Formula & Symmetry & Case & Method & Result \\
\hline
Mg2BeZn2Te5 & I-4m2 & uniaxially strained by -0.8% along [110] & DFT (PBEsol) & strain energy 0.241 meV/atom; uniaxial stress (tension positive) -0.275 GPa \\
In2Ga4Te5Se & Cm & biaxial ε_∥ = -3%, (010) plane & PET-MAD-S 1.6+D3(BJ) (machine-learned potential) & strain energy 10.13 meV/atom; direction-averaged in-plane stress σ_ip (positive for tension) -1.840 GPa \\